Simulation summary

r2SCAN predicts that In3AlSbAs3 (Amm2) has a ΔE_mix vs. Amm2 In3AlSb4 and Amm2 In3AlAs4 of 9.916 meV/atom.